| compound | symmetry | case | theory | remark | A_iso(¹⁷⁷Hf) [MHz] | ¹⁷⁷Hf anisotropic hyperfine parameter b (A∥ = a + 2b) [MHz] |
|---|---|---|---|---|---|---|
| monoclinic HfO2 | P21/c | N on O's site next to interstitial Cu, charge +1, spin 1/2, on the O site with 3 Hf at a mean 2.08 Å, about C1 symmetry, nucleus: Hf with 6 O at 2.05 to 2.25 Å, 1 N at 2.10 Å and 1 Cu at 2.52 Å, 2.52 Å from the atom with the most spin | r2SCAN on HSE06 geometries | hardly checked against measurements for such a metal; the isotropic part lacks core polarization | -8.14 | 0.27 |